Simulation summary

V3GaO8 (No. 8), -3.6% uniaxial strain parallel to [010]
functional: DFT-r2SCAN
average volume per atom: 11.2 Å³/atom